Computed values

Task: estimate the SevenNet-0 (machine-learned potential) result for magnesium phosphide (space group Pn-3m) (biaxially strained by +1.5% in the (111) plane, cell otherwise fixed).
Answer: lowest optical-branch frequency at the BZ center (negative for an imaginary mode) 78.35 cm-1